Simulation summary

| crystal | symmetry | case | method | calculated energy band gap [eV] | measured |
|---|---|---|---|---|---|
| hexagonal zinc selenide | - | +1% uniaxial strain along [0001] | PBE+D3 | 1.38 | unstrained ZnSe (wurtzite, P63mc): band gap 2.8 eV |
| ordered Ba0.5Sr0.5TiO3 | P4/mmm | - | r2SCAN | 2.21 | Ba0.5Sr0.5TiO3 (alloy, Pm-3m): optical gap 3.96 eV (film) |